DFT results

We ran rev-vdW-DF2//r2SCAN+rVV10 on SiCl2 adsorbed on Si0.5Ge0.5(100)-(2×1), with one H on each dimer atom (coverage 0.82 per nm², intact) (remark: not checked against measurements; one random arrangement of the alloy; at best metastable, as a reacted form is lower in r2SCAN+rVV10) and found that its adsorption energy (negative if bound) is -0.63 eV.

We ran r2SCAN+rVV10//rev-vdW-DF2 on SiO on Ru(0001) (remark: the same calculation in rev-vdW-DF2 missed its lab check) and found that its adsorption energy (negative if bound) is -3.29 eV and its formation energy (against H2O(g), SiH4(g) and H2(g)) is -1.53 eV.

When GaEt3 adsorbed on hydroxylated monoclinic HfO2(-111), with 2.3 terminal OH, 2.3 bridging OH and 2.3 H2O per nm² (coverage 0.76 per nm², intact) is calculated with rev-vdW-DF2//r2SCAN+rVV10 (remark: not checked against measurements; a bond of the surface opens), the adsorption energy (negative if bound) is -0.95 eV.

We ran r2SCAN+rVV10 on Ta(NMe2)5 adsorbed on amorphous SiO2 with 4.1 Si-CH3 per nm² (adsorbed without dissociation, 0.69/nm²) (remark: not checked against measurements; one small patch, and a learned potential made the glass) and found that its adsorption energy (negative if bound) is -0.69 eV.